silicon-doped tetragonal-phase Hf0.5Zr0.5O2 (P42/nmc), doping level 6.25% of cation sites, clamped to the polar phase's (001) plane at -2% biaxial strain, in its own lowest orientation, one quasi-random Hf15Zr15Si2O64 cell
functional: r2SCAN+rVV10
remark: the tetragonal cell is distorted, and is tetragonal only on average
mean Bader charge of Si: 3.31 e
mean Bader charge of Hf: 2.73 e
mean Bader charge of Zr: 2.69 e
mean Bader charge of O: -1.37 e

WF6 on clean Pd(111), coverage 0.95 per nm², intact
functional: r2SCAN+rVV10
shortest bond from adsorbate F to surface Pd: 2.61 Å
largest change in W-F bond length on adsorption: 0.024 Å

surface reaction SiH2I2(a) → SiH2I(a) + I(a) on the Si termination of hexagonal MoSi2(10-11)
functional: RPBE//rev-vdW-DF2
remark: the surface itself rearranges
energy of the transition state relative to the gas-phase reactant: 0.87 eV

COH* → OH* + C* on N/Ti-terminated TiN(100)
functional: r2SCAN+rVV10//rev-vdW-DF2
remark: not checked against measurements
reaction energy (each species adsorbed separately): -0.88 eV